{"formula": "Ni-Cu-Bi compound NiCuBi2", "sg": "P-3m1", "case": "(10-11) slab, nonmagnetic calculation", "xc": "DFT-r2SCAN", "workfunction [eV]": 4.33}
{"formula": "Mn-Ga compound MnGa2", "sg": "P-1", "case": "(212) slab", "xc": "DFT-r2SCAN", "workfunction [eV]": 4.23}
{"formula": "TlTiTe2 (thallium titanium telluride)", "sg": "P-3m1", "case": "(01-13) slab", "xc": "DFT-r2SCAN", "workfunction [eV]": 4.11}
{"formula": "V2WC3", "sg": "Immm", "case": "(130) surface", "xc": "DFT-r2SCAN", "workfunction [eV]": 4.28}